Simulation summary

ordered Al0.75Ga0.25Sb (P-43m, #215)
functional: SevenNet-l3i5 (machine-learned potential)
formation energy per atom: -0.2 eV/atom

W4BO (I-4m2, #119), (100) slab, 6.5 Å film
functional: PET-OMat-S (machine-learned potential)
γ_surf: 1.5 J m⁻²

Ni2ZnGa (P4/mmm, #123), (110) slab, 4.0 Å film
functional: PBEsol
mean distance to the closest neighbouring atom: 2.467 Å
vertical distance between the film's topmost and bottommost nuclei: 2.525 Å
separation of the closest pair of atoms: 2.465 Å

Hf5ZrN6 (C2/m)
functional: PBEsol
N(E) within ~0.4 eV of EF: 0.296 states/eV per atom

TaP (tantalum phosphide) (Fm-3m, #225)
functional: LDA
unit-cell parameter a: 4.984 Å
crystal density: 11.37 g cm⁻³
mean distance to the closest neighbouring atom: 2.492 Å
average distance between P and its 6 nearest neighbours: 2.492 Å
lab value: TaP (tetragonal, I41md): density 11.15 g/cm³

TaMoO4 (P-6m2, #187), Ga_Mo center, 1 in 4
functional: PET-OMAD-S (machine-learned potential)
remark: doubtful: it includes the strain energy of another functional's geometry
substitutional energy: 3.9 eV

TaW2N3 (P-6m2, #187), H_i[0] center, 24-atom cell
functional: PBE
N(E) within ~0.4 eV of EF: 0.458 states/eV per atom

body-centered cubic molybdenum, (110) slab, 13.4 Å film
functional: PET-OMat-S (machine-learned potential)
γ_surf: 2.8 J m⁻²
lab value: Mo (Im-3m): mean surface energy 2.6 J/m²